Computed values

compound; space group; system; theory; electron work function [eV]; experimental value
Nb (001) surface; -; slab thickness = 16.5 Å; revPBE; 3.4; work function = 4.02 eV (bcc, single crystal, (001) face)
hexagonal ZrN (10-10) surface; P6₃/mmc; slab thickness = 5.5 Å; WC; 3.5; ZrN (Fm-3m): work function = 3.9 eV